Calculated properties

When a 2D sheet of V3Se4 is calculated with PW91, the work function is 4.99 eV. When a 2D sheet of MoTaS4 (-0.5% uniaxial strain in its plane, at right angles to a shortest lattice vector) is calculated with DFT-PBEsol, the work function is 5.97 eV. When a sheet of MnSe (on the lattice of FeSe) is calculated with DFT-PBE, the work function is 4.50 eV. We ran DFT (LDA) on a 2D sheet of VTiP2S6 and found that its work function is 4.48 eV. When a 2D sheet of ReWO6 (+2.4% biaxial strain in its plane) is calculated with DFT (r2SCAN) (remark: doubtful), the work function is 5.73 eV. We ran DFT (r2SCAN) on a 2D sheet of ReWS4 and found that its work function is 4.45 eV. We ran r2SCAN+rVV10 on a 2D sheet of VWSe2Te2 (+3% uniaxial strain along a shortest lattice vector) (remark: doubtful) and found that its work function is 4.89 eV. We ran DFT-PBE on a 2D sheet of YCI (+3% uniaxial strain along a shortest lattice vector, other dimensions held) and found that its work function is 4.39 eV. We ran BLYP on a 2D sheet of ordered Ti0.5Zr0.5SeTe (on the lattice of HfZrSe2Te2) (remark: doubtful) and found that its work function is 4.67 eV. When a sheet of NbSe2 is calculated with optB88-vdW, the work function is 5.71 eV. When a sheet of SrZrTe6 (+1.5% biaxial strain in its plane) is calculated with DFT-PBE (remark: doubtful), the work function is 4.49 eV. We ran DFT-PBEsol on a 2D sheet of ordered VS1.5Se0.5 (on the lattice of Sn2S3Se) (remark: doubtful) and found that its work function is 5.63 eV. We ran WC on a 2D sheet of SnNbS4 (remark: doubtful) and found that its work function is 5.61 eV. We ran DFT-PBEsol on a 2D sheet of WTaTe4 and found that its work function is 4.95 eV. We ran DFT-PBE on a 2D sheet of GeSb2Se4 (remark: doubtful) and found that its work function is 4.82 eV. When a 2D sheet of TaSe2 (-2% uniaxial strain in its plane, at right angles to a shortest lattice vector) is calculated with DFT-PBE, the work function is 5.38 eV. We ran DFT-PBE on a 2D sheet of WNbS2Se2 (+1% uniaxial strain along a shortest lattice vector) (remark: doubtful) and found that its work function is 5.36 eV. We ran DFT-PBE on a 2D sheet of MoTe2 and found that its work function is 4.46 eV. When a sheet of FeTaSe4 (+3.6% uniaxial strain along a shortest lattice vector, other dimensions held) is calculated with DFT (r2SCAN), the work function is 5.13 eV. When a sheet of IrO2 is calculated with DFT-PBEsol, the work function is 6.31 eV. When a 2D sheet of BiHfCl (+3% biaxial strain in its plane) is calculated with PW91 (remark: doubtful), the work function is 3.84 eV. We ran PW91 on a 2D sheet of VS2 (+1.2% biaxial strain in its plane) and found that its work function is 5.60 eV. We ran DFT-PBEsol on a 2D sheet of PtHfS2Te2 (remark: doubtful) and found that its work function is 4.49 eV. We ran DFT (LDA) on a 2D sheet of CdO (+2.4% biaxial strain in its plane) and found that its work function is 4.79 eV.